Simulation summary

Formula  Symmetry  System  Method  Remark  Result  measured
SbAsOS2  Cmc21  -  DFT (LDA)  doubtful: it includes the strain energy of another functional's geometry  energy relative to the composition-weighted average of As2OS2 and Sb2OS2 in their Cmc21 forms 19.09 meV per atom  -
Cs4AuCuAs2  C2/m  at 2 GPa  DFT (r2SCAN)  -  maximum first-shell bond length around cesium 4.210 Å; dilatation ΔV/V -8.588 %  -
MgV4GaC2  P-6m2  -  PET-OMAD-S (machine-learned potential)  -  lowest ω_opt(Γ) (< 0 if imaginary) 87.49 cm^-1  -
ordered Ga0.5Al0.5BAs2  Amm2  -  hybrid DFT (HSE06)  -  calculated smallest direct gap 1.425 eV  -
AlPS4  I222  -  evGW0@r2SCAN  -  calculated smallest direct gap 4.935 eV  -
ordered ZnYCuAs1.5P0.5  Cm  +1% biaxial strain parallel to (001)  DFT (r2SCAN)  without LO-TO splitting  highest optical phonon frequency at Γ 285 cm^-1  -
VZrS3Se  Cm  -  r2SCAN+D3(BJ)-ATM  -  total magnetic moment per atom 0.2 μ_B/atom  -
CsBeAs  P-6m2  -  HLE16  -  calculated electronic band gap 1.6 eV  -
CaPtSiGe2  I4mm  +2.4% biaxial strain parallel to (110)  DFT (LDA)  without LO-TO splitting  highest optical phonon frequency at Γ 380 cm^-1  -
ZrSn3S8  R-3m  -  r2SCAN+rVV10  doubtful: it includes the strain energy of another functional's geometry  ΔEf -0.8 eV per atom  -
ordered MgSe0.75Te0.25  R3m  -  DFT-PBEsol  -  εs 8  -
CdZn5Se2Te4  P3m1  -  DFT-PBEsol  -  direction-averaged hole mass mh (harmonic mean) 0.203 m0; Hill shear modulus 22.19 GPa; modulus of elasticity (Hill average) 58.28 GPa; C11 82.96 GPa; C12 39.23 GPa  -
ordered In0.2Al0.8P0.8Sb0.2  R3m  -  optB88-vdW  -  effective mass of electrons 0.37 m0  -
NbP2  Immm  -  DFT-PBEsol  -  volume 16 Å³ per atom  -
CsPbCO3F  P-6m2  -  PBEsol0  -  lowest ω_opt(Γ) (< 0 if imaginary) -83.13 cm^-1  -
BePbS2  Pmc21  -  DFT-PBEsol  -  lowest ω_opt(Γ) (< 0 if imaginary) 37.29 cm^-1; one-third of the trace of the high-frequency dielectric tensor 7.297; zero-frequency electronic refractive index (directional average) 2.701  -
CdZn2SSe2  Cm  -  Stillinger-Weber (force field)  without LO-TO splitting  highest optical phonon frequency at Γ 432 cm^-1  -
YNi2Zn3  P6/mmm  -  r2SCAN+rVV10  -  calculated electronic band gap 0.0 eV  -
CdMg2S2Se  R3m  -  hybrid DFT (HSE06)  -  lowest ω_opt(Γ) (< 0 if imaginary) 48.26 cm^-1  -
RbMg4P2As  P4/mmm  [100] axis strained by +3.6%, remaining dimensions unchanged  DFT (r2SCAN)  -  energy relative to the unstrained structure 8.936 meV per atom; σ (uniaxial, tension positive) 3.092 GPa  -
NaYO2  P63/mmc  -  DFT (r2SCAN)  without LO-TO splitting  highest optical phonon frequency at Γ 534 cm^-1  -
RbLi2BiBr3Cl3  P1  -  DFT (r2SCAN)  -  one-third of the trace of the high-frequency dielectric tensor 2.927; zero-frequency electronic refractive index (directional average) 1.711  -
TaPdS2  R-3m  -  hybrid DFT (HSE06)  -  density of electronic states g(E) within roughly 0.2 eV on either side of the Fermi level 0.253 states/eV per atom; average Fermi velocity 5.632 10⁵ m/s  -
Y2Ru3Ni  R-3m  cell parameters taken from Sc2Ru3Ni  DFT (r2SCAN)  -  electrical resistivity at 300 K 27 μΩ cm  -
Au2Cu3  I4/mmm  -  optB88-vdW  -  density of electronic states g(E) within roughly 0.2 eV on either side of the Fermi level 0.291 states/eV per atom  -
ordered Mg0.6Zn0.4S  I-4m2  -  SevenNet-l3i5 (machine-learned potential)  -  ΔEf -1.2 eV per atom  -
Li2TlPO4  I-42m  -  hybrid DFT (HSE06)  -  calculated electronic band gap 4.5 eV  -
A15 Ta3Pt  -  -  DFT (r2SCAN)  without LO-TO splitting  highest optical phonon frequency at Γ 248 cm^-1  -
chalcopyrite CuGaSe2  -  uniaxial strain ∥ [100]: -0.8%  hybrid DFT (HSE06)  -  calculated electronic band gap 1.4 eV  unstrained CuGaSe2 (chalcopyrite, I-42d): band gap 1.68 eV (300 K)
orthorhombic LaTaO4  -  [010] axis strained by +2%, remaining dimensions unchanged  CAM-B3LYP  -  calculated electronic band gap 8.1 eV  -
ZnScTlSSe3  P1  -  DFT (r2SCAN)  -  ΔEf -0.9 eV per atom  -
ordered Mg0.5Hg0.5SnSe2  P2/m  -  DFT (LDA)  -  density of electronic states g(E) within roughly 0.2 eV on either side of the Fermi level 0.228 states/eV per atom  -